First-principles data

With r²SCAN, we obtain for In2SeBr6 in I4/m (remark: doubtful) a hole effective mass m_h* harmonically averaged over directions of 1.211 m_e.
Calculations on Li4SO3H4 in Pm with r²SCAN yield a hole effective mass m_h* harmonically averaged over directions of 1.236 m_e and a max. Γ phonon freq. (computed cell) of 3722 cm^-1.
Calculations on La3H2FCl6 in Cm with HSE06+D3(BJ) (remark: doubtful) yield a hole effective mass m_h* harmonically averaged over directions of 4.734 m_e.
With TASK, we obtain for BaPb3F8 in Pm-3m a hole effective mass m_h* harmonically averaged over directions of 4.316 m_e.
With TASK, we obtain for yttrium niobate in P2/c a hole effective mass m_h* harmonically averaged over directions of 1.822 m_e.
Calculations on Zr2CN4 in P-3m1 with PBEsol yield a hole effective mass m_h* harmonically averaged over directions of 2.417 m_e, a G_H of 33.19 GPa, a Young's modulus E in the Hill approximation of 93.49 GPa, a single-crystal elastic constant C11 of 229.9 GPa and a single-crystal elastic constant C12 of 146.9 GPa.
With BLYP, we obtain for Sr2Sc2O5 in P4/mmm a hole effective mass m_h* harmonically averaged over directions of 1.240 m_e, a single-crystal elastic constant C11 of 147.2 GPa, a single-crystal elastic constant C12 of 156.2 GPa, a single-crystal elastic constant C13 of 57.39 GPa and a single-crystal elastic constant C33 of 151.3 GPa.
Calculations on Y4C3 in I-43d with HLE16 yield a hole effective mass m_h* harmonically averaged over directions of 0.252 m_e.
With PBEsol, we obtain for cesium tetrachloropalladate(II) in P4/mmm (remark: doubtful) a hole effective mass m_h* harmonically averaged over directions of 4.542 m_e.
With GAM, we obtain for BeHgZnTe3 in Imm2 a hole effective mass m_h* harmonically averaged over directions of 0.142 m_e.
Calculations on Ra3Sr3S2O4 in P-1 with r²SCAN yield a hole effective mass m_h* harmonically averaged over directions of 0.998 m_e and a max. Γ phonon freq. (computed cell) of 368.9 cm^-1.
Calculations on Hg2Zn2Se3S in C2 with r2SCAN+D3(BJ)-ATM yield a hole effective mass m_h* harmonically averaged over directions of 0.158 m_e and a mixing enthalpy with respect to I-42d HgZnS2 and I-42d HgZnSe2 of 2.956 meV atom⁻¹.
Calculations on HgMg3S2Te2 in P3m1 with r2SCAN+SOC yield a hole effective mass m_h* harmonically averaged over directions of 0.236 m_e.
Calculations on Pb5Se4Te in R3m with BEEF-vdW yield a hole effective mass m_h* harmonically averaged over directions of 0.644 m_e.
Calculations on SrCa3Cd2O6 in C2 with r²SCAN (remark: doubtful) yield a hole effective mass m_h* harmonically averaged over directions of 1.651 m_e.
With r²SCAN, we obtain for SnHg2ZnS4 in I-42m a hole effective mass m_h* harmonically averaged over directions of 0.614 m_e.
Calculations on half-Heusler LiAlSn in F-43m with MS2 (remark: doubtful: the gap is so narrow that the bands may be inverted) yield a hole effective mass m_h* harmonically averaged over directions of 0.132 m_e.
Calculations on CuGaSiSe4 in I-4 with OFR2 yield a hole effective mass m_h* harmonically averaged over directions of 0.408 m_e.
With BLYP, we obtain for rock-salt BaTe in Fm-3m (at 1 GPa) a hole effective mass m_h* harmonically averaged over directions of 0.370 m_e.
With r²SCAN, we obtain for BaO3 in Aea2 a hole effective mass m_h* harmonically averaged over directions of 2.426 m_e.
With PBEsol, we obtain for CdBe4SSe4 in I-4m2 (remark: doubtful) a hole effective mass m_h* harmonically averaged over directions of 0.469 m_e.
With rVV10, we obtain for Ga4Si3GeTe4 in Cm (remark: doubtful: the gap is so narrow that the bands may be inverted) a hole effective mass m_h* harmonically averaged over directions of 0.134 m_e.
With PBEsol, we obtain for RbKAgP in P2_1/m (remark: doubtful: two programs disagree under PBEsol) a hole effective mass m_h* harmonically averaged over directions of 1.954 m_e.
With r²SCAN, we obtain for Pb3Ge2S2Se3 in R3m a hole effective mass m_h* harmonically averaged over directions of 0.190 m_e.